## S [C2221, #20]
TASK results
CBM effective mass: 0.61 m_0

## ordered W1.5Mo1.5Ni [P4mm, #99]
MACE-MPA-0 (machine-learned potential) results
remark: without LO-TO splitting
highest Γ-point phonon frequency: 191 cm-1

## Sn5SSe3Te [R3m]
PET-OMat-S (machine-learned potential) results
elastic tensor component C44: 9.34 GPa
ν (Hill average): 0.366
longitudinal wave velocity of the polycrystalline aggregate: 2.801 km s⁻¹
polycrystalline shear wave velocity: 1.286 km s⁻¹
elastic Debye temperature θD: 141.5 K

## ordered Ga0.5Al0.5Sb [Cm, #8]
GGA-PBEsol results
directionally averaged hole effective mass (harmonic mean): 0.107 m_0